Relaxed structures from a DFT study of interstitial Hf at the 30° Shockley partial in Si (Fd-3m)

They can include metastable forms and reference structures, such as a clean host or a free molecule. Learned potentials proposed many of the starting structures, and made any amorphous part.

The defect in the dipole's cell (HfSi576, charge -1, net moment 0.9 μB), relaxed in r2SCAN:
577
Lattice="20.5541 -18.8822 0.9265 19.5229 18.8822 -0.7957 0 0 15.3992" pbc="T T T"
Si 11.988 9.025 -0.324
Si 27.567 9.819 -0.263
Si 16.497 5.89 -0.158
Si 25.383 6.666 -0.175
Si 25.362 9.015 -0.184
Si 14.226 9.815 -0.219
Si 14.247 12.186 -0.212
Si 16.55 3.533 -0.087
Si 23.225 3.529 -0.069
Si 23.172 5.881 -0.126
Si 18.722 6.669 -0.127
Si 18.703 9.026 -0.145
Si 20.928 9.807 -0.138
Si 20.937 12.164 -0.11
Si 23.157 12.947 -0.132
Si 16.492 12.965 -0.129
Si 16.569 15.326 -0.051
Si 23.194 15.304 -0.065
Si 21.017 2.741 -0.046
Si 18.81 16.112 -0.016
Si 12.382 -0.412 0.145
Si 18.916 -0.397 0.084
Si 14.554 0.389 0.072
Si 21.12 0.388 0.065
Si 12.423 -2.779 0.271
Si 25.734 -2.743 0.271
Si 28.075 -6.682 0.405
Si 10.287 -6.035 0.44
Si 10.284 -3.727 0.44
Si 30.314 -5.894 0.502
Si 30.234 -3.536 0.462
Si 8.048 -6.731 0.557
Si 5.878 -2.776 0.673
Si 32.578 -2.682 0.75
Si 5.956 -0.395 0.851
Si 3.792 0.408 0.941
Si 39.561 -0.403 1.068
Si 37.376 0.415 1.116
Si 4.068 2.763 1.165
Si 6.336 3.527 1.246
Si 32.811 -0.312 1.263
Si 6.378 5.891 1.322
Si 33.109 3.661 1.474
Si 33.128 5.987 1.503
Si 8.627 6.643 1.519
Si 28.702 6.707 1.609
Si 28.688 9.048 1.633
Si 10.873 9.827 1.579
Si 9.19 -0.625 1.72
Si 10.952 2.692 1.681
Si 30.907 2.887 1.66
Si 13.135 5.878 1.677
Si 26.504 5.891 1.74
Si 15.352 9.035 1.721
Si 24.253 9.796 1.75
Si 13.176 3.516 1.762
Si 26.548 3.537 1.792
Si 19.84 5.882 1.807
Si 15.364 6.671 1.751
Si 22.058 6.664 1.799
Si 22.036 9.016 1.784
Si 17.585 9.814 1.774
Si 24.253 12.145 1.774
Si 17.6 12.175 1.799
Si 19.833 12.955 1.823
Si 17.679 2.744 1.86
Si 24.346 2.743 1.858
Si 19.895 3.527 1.868
Si 19.893 15.312 1.898
Si 22.118 16.106 1.885
Si 15.599 -0.4 2.046
Si 22.253 -0.399 1.993
Si 28.823 -0.377 1.962
Si 11.25 0.367 2.042
Si 17.804 0.392 2.007
Si 24.452 0.389 1.964
Si 17.98 -16.098 2.102
Si 20.203 -15.31 2.085
Si 20.17 -3.534 2.12
Si 15.724 -2.753 2.134
Si 22.383 -2.751 2.127
Si 20.247 -12.952 2.156
Si 22.476 -12.174 2.172
Si 15.826 -12.141 2.212
Si 15.823 -9.796 2.237
Si 22.489 -9.815 2.202
Si 18.04 -9.018 2.199
Si 24.721 -9.04 2.248
Si 18.015 -6.667 2.187
Si 24.707 -6.678 2.227
Si 13.569 -5.905 2.248
Si 20.231 -5.887 2.176
Si 13.527 -3.552 2.197
Si 26.894 -3.531 2.222
Si 26.939 -5.893 2.303
Si 9.17 -2.884 2.331
Si 29.116 -2.701 2.318
Si 30.881 0.63 2.276
Si 29.197 -9.859 2.402
Si 11.385 -9.064 2.354
Si 11.373 -6.726 2.376
Si 31.444 -6.677 2.463
Si 6.942 -5.96 2.501
Si 6.963 -3.621 2.548
Si 33.684 -5.894 2.624
Si 33.723 -3.519 2.679
Si 7.26 0.363 2.7
Si 36.002 -2.755 2.791
Si 2.724 -0.407 2.86
Si 0.537 0.404 2.91
Si 36.282 -0.401 3.022
Si 34.121 0.415 3.128
Si 7.482 2.704 3.154
Si 34.206 2.792 3.326
Si 32.021 6.739 3.443
Si 9.752 3.431 3.538
Si 9.754 5.821 3.477
Si 11.99 9.023 3.529
Si 29.79 3.721 3.553
Si 29.785 6.029 3.552
Si 11.989 6.644 3.577
Si 14.225 9.821 3.631
Si 27.581 9.806 3.586
Si 14.244 12.195 3.644
Si 14.318 2.735 3.728
Si 27.652 2.768 3.722
Si 16.493 5.882 3.691
Si 23.18 5.883 3.723
Si 18.719 6.667 3.723
Si 25.393 6.671 3.673
Si 18.703 9.025 3.702
Si 25.367 9.021 3.665
Si 20.928 9.807 3.711
Si 20.942 12.164 3.737
Si 23.166 12.948 3.715
Si 16.488 12.961 3.725
Si 21.024 2.744 3.803
Si 16.544 3.525 3.765
Si 23.233 3.53 3.779
Si 16.535 15.321 3.799
Si 23.219 15.306 3.78
Si 18.781 16.11 3.828
Si 18.949 -0.394 3.929
Si 25.521 -0.399 3.925
Si 21.149 0.392 3.914
Si 27.694 0.401 3.859
Si 21.286 -16.111 4
Si 16.892 -15.297 4.048
Si 23.526 -15.32 4.025
Si 19.049 -2.747 4.034
Si 14.444 0.386 3.954
Si 23.58 -12.961 4.1
Si 16.923 -12.944 4.117
Si 19.142 -12.164 4.09
Si 19.147 -9.808 4.12
Si 21.371 -9.03 4.124
Si 21.349 -6.674 4.109
Si 16.901 -5.888 4.113
Si 23.574 -5.897 4.136
Si 16.844 -3.536 4.059
Si 23.516 -3.541 4.069
Si 12.416 -2.775 4.128
Si 25.734 -2.747 4.107
Si 12.23 -0.429 4.052
Si 25.822 -12.188 4.165
Si 25.844 -9.821 4.186
Si 14.712 -9.021 4.172
Si 14.692 -6.674 4.163
Si 12.504 -9.817 4.258
Si 28.084 -9.042 4.3
Si 28.087 -6.663 4.252
Si 10.243 -5.914 4.297
Si 30.326 -5.844 4.346
Si 10.225 -3.553 4.304
Si 30.334 -3.455 4.289
Si 8.045 -6.729 4.409
Si 5.922 -2.796 4.516
Si 32.616 -2.716 4.613
Si 6.138 -0.434 4.638
Si 3.933 0.39 4.744
Si 30.927 0.618 4.732
Si 39.495 -0.404 4.948
Si 32.983 -0.392 5.017
Si 37.303 0.404 5.008
Si 4.091 2.755 5.005
Si 6.352 3.518 5.08
Si 6.389 5.886 5.163
Si 33.133 3.624 5.271
Si 33.139 5.961 5.336
Si 30.933 2.871 5.383
Si 8.633 6.644 5.363
Si 10.872 9.839 5.425
Si 10.924 2.677 5.546
Si 13.126 5.865 5.531
Si 28.694 6.723 5.514
Si 28.685 9.059 5.511
Si 13.16 3.499 5.617
Si 26.542 3.545 5.647
Si 26.498 5.898 5.599
Si 15.36 6.659 5.597
Si 22.061 6.664 5.647
Si 15.353 9.021 5.563
Si 22.035 9.016 5.633
Si 17.585 9.807 5.623
Si 24.252 9.795 5.601
Si 24.248 12.143 5.629
Si 17.605 12.168 5.646
Si 28.982 -0.357 5.713
Si 17.684 2.747 5.709
Si 24.344 2.746 5.714
Si 19.9 3.53 5.717
Si 19.843 5.885 5.655
Si 19.837 12.953 5.668
Si 19.89 15.31 5.733
Si 22.121 16.106 5.72
Si 17.827 0.395 5.835
Si 24.446 0.393 5.847
Si 20.188 -15.315 5.937
Si 15.632 -0.399 5.855
Si 22.248 -0.399 5.864
Si 17.96 -16.109 5.955
Si 20.239 -12.957 6.007
Si 22.469 -12.173 6.024
Si 18.038 -9.021 6.05
Si 18.012 -6.669 6.039
Si 20.229 -5.889 6.027
Si 13.533 -3.553 6.047
Si 20.167 -3.535 5.969
Si 15.729 -2.752 5.977
Si 22.381 -2.753 5.973
Si 11.094 0.347 5.992
Si 15.827 -12.148 6.056
Si 15.823 -9.8 6.086
Si 22.487 -9.813 6.052
Si 24.721 -9.035 6.099
Si 24.711 -6.672 6.075
Si 13.574 -5.905 6.093
Si 26.944 -5.881 6.147
Si 26.904 -3.514 6.06
Si 29.139 -2.692 6.134
Si 29.2 -9.856 6.25
Si 11.383 -9.058 6.185
Si 11.376 -6.724 6.181
Si 31.437 -6.66 6.312
Si 9.144 -2.874 6.311
Si 6.935 -5.964 6.358
Si 6.945 -3.626 6.429
Si 33.683 -5.899 6.493
Si 33.727 -3.528 6.549
Si 35.991 -2.761 6.664
Si 2.783 -0.407 6.652
Si 0.593 0.399 6.713
Si 7.094 0.391 6.654
Si 36.166 -0.397 6.919
Si 9.145 -0.622 6.966
Si 33.964 0.425 7.027
Si 7.452 2.721 7.024
Si 34.166 2.788 7.176
Si 9.746 5.826 7.33
Si 32.029 6.722 7.282
Si 9.735 3.439 7.394
Si 29.852 3.547 7.389
Si 29.831 5.907 7.393
Si 11.983 6.646 7.426
Si 11.987 9.024 7.375
Si 27.567 9.82 7.443
Si 16.497 5.89 7.541
Si 25.384 6.668 7.53
Si 25.361 9.017 7.518
Si 14.231 9.795 7.476
Si 14.257 12.156 7.483
Si 14.331 2.735 7.575
Si 27.662 2.763 7.566
Si 16.55 3.534 7.613
Si 23.231 3.53 7.634
Si 23.173 5.883 7.576
Si 18.722 6.671 7.573
Si 18.702 9.028 7.555
Si 20.927 9.808 7.562
Si 20.934 12.165 7.59
Si 23.156 12.947 7.567
Si 16.495 12.951 7.573
Si 16.561 15.311 7.644
Si 23.19 15.304 7.633
Si 25.639 -0.395 7.746
Si 27.854 0.417 7.66
Si 21.021 2.743 7.656
Si 18.804 16.107 7.674
Si 21.296 -16.114 7.839
Si 12.38 -0.411 7.847
Si 18.922 -0.395 7.789
Si 14.552 0.39 7.774
Si 21.131 0.39 7.774
Si 16.867 -15.312 7.9
Si 23.535 -15.324 7.863
Si 23.584 -12.965 7.942
Si 19.133 -12.171 7.941
Si 16.838 -3.535 7.91
Si 23.518 -3.536 7.91
Si 19.044 -2.748 7.883
Si 25.739 -2.748 7.944
Si 16.911 -12.955 7.967
Si 25.826 -12.196 8.008
Si 19.145 -9.814 7.969
Si 25.844 -9.827 8.033
Si 14.706 -9.028 8.022
Si 21.369 -9.031 7.973
Si 14.682 -6.679 8.015
Si 21.352 -6.674 7.957
Si 16.893 -5.888 7.964
Si 23.577 -5.894 7.983
Si 12.422 -2.778 7.973
Si 12.492 -9.814 8.103
Si 28.082 -9.044 8.147
Si 28.08 -6.665 8.101
Si 10.285 -6.031 8.143
Si 10.284 -3.724 8.143
Si 30.301 -3.452 8.135
Si 30.315 -5.842 8.202
Si 8.047 -6.73 8.26
Si 5.876 -2.776 8.372
Si 32.576 -2.719 8.457
Si 5.953 -0.395 8.55
Si 3.788 0.407 8.64
Si 39.565 -0.408 8.758
Si 37.381 0.403 8.801
Si 4.067 2.761 8.864
Si 6.335 3.526 8.945
Si 32.844 -0.392 8.956
Si 6.377 5.89 9.021
Si 33.121 3.611 9.144
Si 33.136 5.95 9.186
Si 8.626 6.643 9.217
Si 28.706 6.708 9.321
Si 28.69 9.048 9.339
Si 10.868 9.836 9.273
Si 9.187 -0.624 9.421
Si 10.951 2.693 9.38
Si 30.916 2.865 9.354
Si 13.135 5.878 9.376
Si 26.509 5.892 9.443
Si 15.353 9.029 9.422
Si 13.175 3.516 9.461
Si 26.559 3.539 9.501
Si 19.84 5.883 9.507
Si 15.365 6.668 9.451
Si 22.058 6.665 9.5
Si 22.034 9.018 9.484
Si 17.584 9.813 9.477
Si 24.252 9.797 9.451
Si 24.251 12.146 9.475
Si 17.6 12.174 9.506
Si 19.832 12.955 9.524
Si 17.679 2.746 9.561
Si 24.358 2.746 9.558
Si 19.897 3.529 9.568
Si 19.884 15.312 9.597
Si 22.111 16.106 9.582
Si 15.599 -0.399 9.746
Si 22.291 -0.396 9.692
Si 28.853 -0.389 9.662
Si 11.247 0.368 9.743
Si 17.804 0.393 9.707
Si 24.506 0.395 9.666
Si 17.974 -16.11 9.792
Si 20.198 -15.317 9.778
Si 20.171 -3.532 9.814
Si 15.726 -2.752 9.834
Si 22.386 -2.75 9.816
Si 20.242 -12.96 9.853
Si 15.824 -12.152 9.908
Si 22.471 -12.179 9.87
Si 15.822 -9.804 9.934
Si 22.485 -9.82 9.899
Si 18.039 -9.022 9.897
Si 24.716 -9.045 9.946
Si 18.016 -6.67 9.885
Si 24.702 -6.683 9.923
Si 13.57 -5.903 9.949
Si 20.233 -5.887 9.874
Si 13.528 -3.551 9.898
Si 26.874 -3.538 9.899
Si 30.929 0.597 9.931
Si 26.93 -5.9 9.999
Si 9.168 -2.883 10.033
Si 29.088 -2.724 9.99
Si 29.194 -9.858 10.1
Si 11.387 -9.062 10.056
Si 11.374 -6.725 10.077
Si 31.429 -6.665 10.166
Si 6.94 -5.958 10.203
Si 6.96 -3.619 10.248
Si 33.697 -5.95 10.324
Si 33.78 -3.599 10.291
Si 7.256 0.363 10.399
Si 36.026 -2.769 10.508
Si 2.718 -0.407 10.56
Si 0.528 0.399 10.611
Si 36.322 -0.413 10.721
Si 34.168 0.397 10.783
Si 7.479 2.703 10.854
Si 34.217 2.778 11.017
Si 32.033 6.72 11.132
Si 9.75 3.431 11.237
Si 9.752 5.821 11.176
Si 11.987 9.025 11.224
Si 29.816 3.692 11.263
Si 29.801 6.005 11.253
Si 11.987 6.646 11.274
Si 14.226 9.812 11.335
Si 27.581 9.806 11.289
Si 14.318 2.735 11.428
Si 27.671 2.761 11.428
Si 16.492 5.885 11.393
Si 23.181 5.882 11.422
Si 18.718 6.668 11.423
Si 25.394 6.669 11.375
Si 18.702 9.025 11.404
Si 25.367 9.02 11.366
Si 20.927 9.808 11.412
Si 14.247 12.181 11.355
Si 20.941 12.166 11.438
Si 23.165 12.95 11.415
Si 16.487 12.962 11.435
Si 21.027 2.744 11.501
Si 16.543 3.527 11.465
Si 23.236 3.529 11.478
Si 16.542 15.324 11.523
Si 23.214 15.307 11.479
Si 18.785 16.111 11.537
Si 18.957 -0.394 11.623
Si 25.576 -0.388 11.641
Si 21.161 0.392 11.604
Si 27.777 0.396 11.591
Si 21.278 -16.115 11.697
Si 16.896 -15.301 11.74
Si 23.519 -15.326 11.723
Si 19.055 -2.747 11.732
Si 14.442 0.387 11.653
Si 23.573 -12.969 11.798
Si 16.923 -12.947 11.814
Si 19.142 -12.166 11.788
Si 19.147 -9.81 11.818
Si 21.37 -9.031 11.822
Si 21.35 -6.674 11.808
Si 16.903 -5.889 11.811
Si 23.575 -5.898 11.834
Si 16.848 -3.537 11.758
Si 23.506 -3.541 11.759
Si 12.415 -2.774 11.828
Si 25.718 -2.74 11.778
Si 12.23 -0.429 11.751
Si 25.813 -12.201 11.863
Si 25.832 -9.838 11.884
Si 14.714 -9.025 11.869
Si 14.693 -6.677 11.861
Si 28.065 -6.696 11.948
Si 30.276 -3.517 11.93
Si 12.51 -9.831 11.95
Si 28.065 -9.064 11.998
Si 10.243 -5.914 11.997
Si 10.224 -3.553 12.004
Si 8.045 -6.729 12.11
Si 30.286 -5.877 12.061
Si 32.657 -2.893 12.167
Si 5.918 -2.794 12.215
Si 6.134 -0.432 12.339
Si 3.927 0.39 12.445
Si 31.002 0.559 12.362
Si 39.494 -0.403 12.657
Si 37.306 0.414 12.72
Si 4.086 2.754 12.704
Si 33.186 -0.255 12.787
Si 6.349 3.516 12.78
Si 6.385 5.883 12.862
Si 33.149 3.612 12.977
Si 33.146 5.951 13.03
Si 30.961 2.808 13.087
Si 8.631 6.642 13.063
Si 10.871 9.832 13.123
Si 10.924 2.679 13.246
Si 13.125 5.868 13.229
Si 28.701 6.711 13.209
Si 28.689 9.05 13.208
Si 13.159 3.501 13.316
Si 26.545 3.536 13.346
Si 26.503 5.891 13.297
Si 15.358 6.662 13.301
Si 22.06 6.663 13.345
Si 15.35 9.025 13.271
Si 22.035 9.016 13.332
Si 17.584 9.808 13.325
Si 24.251 9.795 13.3
Si 24.248 12.143 13.328
Si 17.684 2.746 13.407
Si 24.345 2.745 13.414
Si 19.899 3.529 13.414
Si 19.842 5.883 13.354
Si 17.606 12.169 13.351
Si 19.837 12.954 13.371
Si 19.895 15.312 13.44
Si 22.123 16.107 13.423
Si 29.036 -0.36 13.508
Si 17.828 0.394 13.528
Si 24.447 0.392 13.541
Si 20.189 -15.311 13.637
Si 15.633 -0.4 13.55
Si 22.25 -0.4 13.557
Si 17.96 -16.097 13.656
Si 20.24 -12.953 13.707
Si 22.469 -12.173 13.723
Si 18.041 -9.019 13.749
Si 18.015 -6.668 13.739
Si 20.231 -5.887 13.727
Si 13.534 -3.555 13.746
Si 20.173 -3.534 13.67
Si 26.82 -3.533 13.748
Si 15.731 -2.753 13.675
Si 22.388 -2.752 13.675
Si 11.094 0.348 13.692
Si 15.831 -12.146 13.755
Si 15.826 -9.8 13.784
Si 22.485 -9.814 13.751
Si 24.718 -9.04 13.797
Si 24.704 -6.678 13.776
Si 13.575 -5.907 13.79
Si 26.94 -5.902 13.85
Si 29.048 -2.834 13.828
Si 29.195 -9.86 13.948
Si 11.387 -9.067 13.878
Si 11.378 -6.73 13.876
Hf 31.397 -1.71 13.899
Si 31.437 -6.673 14.005
Si 9.143 -2.873 14.01
Si 6.935 -5.962 14.057
Si 6.943 -3.624 14.127
Si 33.674 -5.892 14.188
Si 33.773 -3.531 14.21
Si 35.996 -2.73 14.384
Si 2.781 -0.405 14.357
Si 0.59 0.402 14.421
Si 7.094 0.392 14.353
Si 36.158 -0.365 14.638
Si 9.145 -0.621 14.664
Si 7.451 2.721 14.724
Si 34.005 0.594 14.793
Si 34.208 2.914 14.927
Si 9.746 5.827 15.03
Si 32.028 6.716 14.976
Si 9.735 3.44 15.094
Si 29.853 3.518 15.076
Si 29.834 5.886 15.086
Si 11.984 6.647 15.126
Si 14.331 2.736 15.273
Si 27.658 2.745 15.264
Si 27.793 0.396 15.379
Si 21.293 -16.112 15.541
Si 25.589 -0.398 15.46
Si 16.908 -15.259 15.609
Si 23.533 -15.325 15.564
Si 23.582 -12.966 15.642
Si 19.151 -12.147 15.642
Si 16.839 -3.536 15.609
Si 23.516 -3.537 15.623
Si 19.046 -2.749 15.583
Si 16.934 -12.917 15.67
Si 25.823 -12.2 15.708
Si 19.155 -9.797 15.67
Si 25.839 -9.833 15.732
Si 14.706 -9.031 15.72
Si 21.376 -9.022 15.674
Si 14.681 -6.682 15.714
Si 21.355 -6.668 15.658
Si 16.892 -5.889 15.663
Si 23.579 -5.893 15.687
Si 12.491 -9.819 15.799
Si 28.076 -9.057 15.848
